DFT results

CH2 adsorbed on Ru(0001) precovered with 1.3 dmbd per nm², 1.59 nm² cell, dmbd: 2,3-dimethylbutadiene by RPBE//rev-vdW-DF2 (remark: the same calculation in rev-vdW-DF2 missed its lab check on clean surfaces; the clean surface's cell may differ in width) => change in adsorption energy from the clean surface (positive if weaker) 0.02 eV